Simulation summary

Al1 Nb1 O6 Pb2 in Fm-3m, #225 was studied in DFT-LDA, where its bulk elastic modulus equals 200 GPa.
Within SevenNet-l3i5 (machine-learned potential), Ir8Ge in I4/mmm is found to have a bulk elastic modulus of 343 GPa.
Cl1 F3 H2 Na6 in Cm, #8 was studied in r²SCAN, where its bulk elastic modulus equals 34 GPa.
Within r²SCAN, Co5 Ir1 Ta1 Ti1 in Pmm2, #25 is found to have a bulk elastic modulus of 265 GPa.
Nb1 Ru1 in P4/nmm, #129 was studied in SevenNet-l3i5 (machine-learned potential), where its bulk elastic modulus equals 209 GPa.
MgMoN2 in P-6m2 was studied in PET-OMAD-S (machine-learned potential), where its bulk elastic modulus equals 222 GPa.
Within GGA-PBEsol, LiZrRhPb in F-43m is found to have a bulk elastic modulus of 127 GPa.
Within SevenNet-0 (machine-learned potential), Ba2 S4 Si1 in Ama2, #40 is found to have a bulk elastic modulus of 30 GPa.